Simulation summary

aqueous conversion of [Hg(C2H3O2)(OH)(H2O)2] (distorted seesaw, singlet, ligand bound by 1 carboxyl O) to [Hg(C2H3O2)(OH)(H2O)] (T-shaped, singlet, ligand bound by 1 carboxyl O), balanced by liquid water; ligand, in any protonation state: acetate
functional: ωB97M-V/SMD//B3LYP-D4 with no outer waters
remark: not checked against measurements
standard Gibbs energy change at 25 °C: -8.2 kJ/mol